amorphous phase of In-Ga-Zn-O with 1:4:1 cation stoichiometry, Zn atom (neighbours O at 1.99, 2.07, 2.11 and 2.49 Å; H at 1.72 Å; nearest metal Ga at 2.93 Å; 1.72 Å from the defect) at an O vacancy holding two H (charge +2; as one H on metal and a hydroxyl; the missing O was bonded to 1 In, 1 Ga and 1 Zn; nearest metals Ga at 2.1 Å, Zn at 2.2 Å, In at 2.7 Å, Ga at 2.8 Å and Zn at 3.1 Å); HSE06 on r²SCAN geometries (remark: such values missed their lab check; a learned potential made the glass); ⁶⁷Zn NQCC (C_Q) 21.4 MHz; asymmetry ηQ of the quadrupole coupling tensor 0.79
non-crystalline In-Zn oxide of metal composition In:Zn = 1:2, Zn atom (bonded to 4 O and 1 H; to 4 O without the defect; 1.69 Å from the defect) at interstitial H (charge -1; as H on metal; nearest metals Zn at 1.6 Å, Zn at 1.7 Å, Zn at 3.2 Å, Zn at 3.2 Å and Zn at 3.2 Å); HSE06 on r²SCAN geometries (remark: such values missed their lab check; a learned potential made the glass; usually not the lowest form at this charge); ⁶⁷Zn NQCC (C_Q) -17.8 MHz